DFT results

an extra B atom in amorphous TiSi, mean over cells, without zero-point energy
functional: PBEsol on rescaled r²SCAN geometries
remark: not checked against measurements; the chain of hops may not join up in DFT; for H in metallic glasses such barriers are mostly above the measured ones; a learned potential made the glass
apparent activation energy of permeation per atom, α-rhombohedral B reference: 1.38 eV
E_a,diff: 2.17 eV

additional H atom in a-Ti47N33O20, in one cell, at the highest saddle of the easiest endless path, with nearby atoms Ti 1.74, N 2.31, O 2.32 Å away, without zero-point energy
functional: RPBE on rescaled r²SCAN geometries
remark: not checked against measurements; for H in metallic glasses such barriers are mostly above the measured ones; a learned potential made the glass
activation energy of permeability (per atom, from H2 gas): 1.24 eV
E_a,diff: 1.67 eV

additional S atom in a-Ti35Al15N50, avg. over cells, w/o ZPE
functional: PBEsol on rescaled r²SCAN geometries
remark: not checked against measurements; the glass itself settled at a saddle, which makes this unsure; an unconverged hop may be higher; one hop may have a higher saddle; for H in metallic glasses such barriers are mostly above the measured ones; a learned potential made the glass
overall activation barrier per atom for permeation from triplet S2 in the gas phase: 1.50 eV

additional B atom in a-WN, one cell, peak of the easiest percolating path (highest saddle), atoms nearby N 1.43 Å, W 2.11, 2.43, 2.55, 2.59, 2.69 Å, bare DFT energy without ZPE
functional: r²SCAN
remark: not checked against measurements; one hop may have a higher saddle; an unconverged hop may be higher; for H in metallic glasses such barriers are mostly above the measured ones; a learned potential made the glass
apparent activation energy of permeation per atom, α-rhombohedral B reference: 2.04 eV

additional Ar atom in a-WSi2, in one cell, at the highest saddle of the easiest endless path, with nearby atoms W 2.59, Si 2.61, Si 2.62, Si 2.65, Si 2.70, W 3.21, W 3.32 Å away, without zero-point energy
functional: RPBE on rescaled r²SCAN geometries
remark: not checked against measurements; for H in metallic glasses such barriers are mostly above the measured ones; a learned potential made the glass
permeation activation energy per atom relative to Ar gas: 8.57 eV

additional He atom in a-Ti35Si22N43, in one cell, at the highest saddle of the easiest endless path, with nearby atoms Si 1.95, N 1.97, N 1.99, Si 2.09, N 2.25, Ti 2.34, Ti 2.93 Å away, without zero-point energy
functional: RPBE on rescaled r²SCAN geometries
remark: not checked against measurements; for H in metallic glasses such barriers are mostly above the measured ones; a learned potential made the glass
permeation activation energy per atom relative to He gas: 2.88 eV
E_a,diff: 2.19 eV

additional F atom in a-Ti42C17N41, saddle point that sets the percolation threshold energy in one cell, nearby Ti at 1.99, 2.03 and 2.50 Å, not ZPE-corrected
functional: RPBE on rescaled r²SCAN geometries
remark: not checked against measurements; a cell of the glass isn't fully settled; the settled glass's own saddles weren't calculated, which makes the barrier unsure; for H in metallic glasses such barriers are mostly above the measured ones; a learned potential made the glass
activation energy of permeability (per atom, from F2 gas): -1.07 eV

additional O atom in a-TaB2, in one cell, at the highest saddle of the easiest endless path, with nearby atoms Ta 1.98, Ta 2.00, Ta 2.04, B 2.07, B 2.10 Å away, without zero-point energy
functional: PBEsol on rescaled r²SCAN geometries
remark: not checked against measurements; a saddle's energy may be too low, if the glass itself settled; for H in metallic glasses such barriers are mostly above the measured ones; a learned potential made the glass
overall activation barrier per atom for permeation from triplet O2 in the gas phase: 0.49 eV

additional H atom in a-Cu60Zr40, single supercell, highest saddle of the minimax percolating path, d(Cu) = 1.62 Å, d(Zr) = 1.97, 1.98, 2.46 Å, ZPE-uncorrected
functional: PBEsol on rescaled r²SCAN geometries
remark: the same calculation in r2SCAN missed its lab check on diffusion barriers; for H in metallic glasses such barriers are mostly above the measured ones; a learned potential made the glass
activation energy of permeability (per atom, from H2 gas): -0.19 eV
E_a,diff: 0.78 eV

additional O atom in a-Ni50Zr50, single supercell, highest saddle of the minimax percolating path, d(Ni) = 1.92 Å, d(Zr) = 2.06, 2.10, 2.17 Å, ZPE-uncorrected
functional: r²SCAN
remark: not checked against measurements; for H in metallic glasses such barriers are mostly above the measured ones; a learned potential made the glass
overall activation barrier per atom for permeation from triplet O2 in the gas phase: -3.67 eV